DFT results

r2SCAN meta-GGA gives P14 Sn1 Zn1 [Pnma] a distance to the next valence band of 0.00 eV. r2SCAN meta-GGA gives Ba4 In1 Nb1 O8 [Cmmm] a distance to the next valence band of 0.00 eV. r²SCAN+rVV10 gives Pb1 Se1 [Cm] a distance to the next valence band of 0.23 eV. r2SCAN meta-GGA gives Ba2 Ca1 Cr1 N4 [Pmmn] a distance to the next valence band of 0.24 eV. r2SCAN meta-GGA predicts that KCO2N5 [P21/c] has a distance to the next valence band of 0.00 eV. r2SCAN meta-GGA gives LiNbFeGe [F-43m] a distance to the next valence band of 0.00 eV. r²SCAN+rVV10 gives Br1 Mg1 O2 Sb1 [P21/m] a distance to the next valence band of 1.09 eV. r²SCAN+U+rVV10 predicts that CsMo3Br3Cl4 [P-31c] has a distance to the next valence band of 0.00 eV. r²SCAN+rVV10 gives K2 P2 Ti1 [Ibam] a distance to the next valence band of 0.79 eV. r²SCAN+rVV10 gives CsLa2CuS4 [Cmcm] a distance to the next valence band of 0.00 eV. r²SCAN+rVV10 predicts that C16H22Cl6F2N2Sn [P-1] has a distance to the next valence band of 0.06 eV. r2SCAN meta-GGA gives Cu2 O4 Sr1 [I41/a] a distance to the next valence band of 0.00 eV. r2SCAN meta-GGA predicts that Dy2 Er1 K3 O6 [C2/m] has a distance to the next valence band of 0.00 eV. r²SCAN+rVV10 gives Ba1 Li1 Lu1 Se3 [Cmcm] a distance to the next valence band of 0.00 eV. r²SCAN+rVV10 gives Al1 In1 Se3 [P61] a distance to the next valence band of 0.00 eV. r²SCAN+rVV10 gives Au1 Cl2 Rb3 [I4/mmm] a distance to the next valence band of 1.05 eV.